Within rev-vdW-DF2, a bilayer of BiTeI (Te-Bi-I from the bottom) on BiTeI (I-Bi-Te from the bottom) in AcB AcB stacking (sites lettered from the bottom, anions in capitals) (remark: not checked against measurements) is found to have an interlayer shear mode of rigid layers of 16.7 cm-1 and an interlayer breathing mode of rigid layers of 21.5 cm-1.
parallel bilayer ZnBr2 (CdI2 prototype) in the laterally shifted AbC BcA stacking (registry given bottom first, anions in caps) was studied in r²SCAN+rVV10 (remark: rough, as the fitted sliding curve is poor), where its interlayer shear mode of rigid layers equals 13.1 cm-1.